First-principles data

With rVV10, we obtain for CH4N2O (P21212) an effective mass of electrons of 0.84 mₑ. With BEEF-vdW, we obtain for CuTlSe (P4/nmm) an effective mass of electrons of 0.28 mₑ. Calculations on B6As5Sb (Cm) (under biaxial strain of +1% in the (001) plane) with GLLB-SC yield an effective mass of electrons of 0.29 mₑ. With SCAN+rVV10, we obtain for NaBe4P3 (R-3m) an effective mass of electrons of 0.34 mₑ. Calculations on LaLuAl2O6 (P4/mmm) (at 12 GPa) with PBEsol yield an effective mass of electrons of 0.47 mₑ. With r2SCAN+D3(BJ), we obtain for C4OS5 (Pc) (at 8 GPa) an effective mass of electrons of 1.49 mₑ. Calculations on ZnHg2MgSe4 (Aem2) with PBEsol yield an effective mass of electrons of 0.04 mₑ. With PBEsol+SOC, we obtain for IrNiCsCl6 (P312) (remark: doubtful) an effective mass of electrons of 5.63 mₑ. With r2SCAN, we obtain for HfMg2GeO6 (R3) (+2.4% uniaxial deformation along [0001]) an effective mass of electrons of 0.48 mₑ. Calculations on Cd7Se5Te2 (R3m) with r2SCAN yield an effective mass of electrons of 0.08 mₑ. With LMBJ, we obtain for Zn4CdMgO6 (P3) an effective mass of electrons of 0.37 mₑ. Calculations on rhombohedral BiFeO3 (R3c) (+2% biaxial strain in the (11-20) plane, other dimensions held) with PBEsol (remark: doubtful) yield an effective mass of electrons of 6.41 mₑ. Calculations on C6H8B2O4 (P-1) (biaxially strained by +2.4% in the (010) plane, cell otherwise fixed) with LDA yield an effective mass of electrons of 1.76 mₑ. Calculations on PbSnTe2 (P-1) with LDA (remark: doubtful: the gap is so narrow that the bands may be inverted) yield an effective mass of electrons of 0.18 mₑ. Calculations on C6H5BrN2 (P-1) (at 1 GPa) with HISS+SOC (remark: doubtful) yield an effective mass of electrons of 5.18 mₑ. Calculations on Nb2SrS6 (P-31m) with PBEsol yield an effective mass of electrons of 0.73 mₑ. With SCAN+rVV10, we obtain for Cs2GeClBr3 (Immm) (under biaxial strain of -3% in the (001) plane) an effective mass of electrons of 0.13 mₑ. Calculations on Mg5Zn2Se3Te4 (R3m) with r2SCAN yield an effective mass of electrons of 0.17 mₑ. Calculations on C14H8Se2 (P2_1/c) (under biaxial strain of +1% in the (100) plane) with r2SCAN+D3(BJ) yield an effective mass of electrons of 2.19 mₑ. With AK13, we obtain for MgZn5S4Se2 (P3m1) (at 4 GPa) an effective mass of electrons of 0.31 mₑ. Calculations on Pb2SrSe3 (Immm) with OFR2 yield an effective mass of electrons of 0.22 mₑ. With PBEsol, we obtain for GeSe2 (Fdd2) an effective mass of electrons of 0.92 mₑ. Calculations on GeSiO4 (P-42_1m) (biaxially strained by +1.6% in the (001) plane, cell otherwise fixed) with PBEsol yield an effective mass of electrons of 0.32 mₑ. Calculations on C4H4N8O2 (P2_1/c) (-1.2% uniaxial deformation along [001]) with HISS yield an effective mass of electrons of 4.57 mₑ.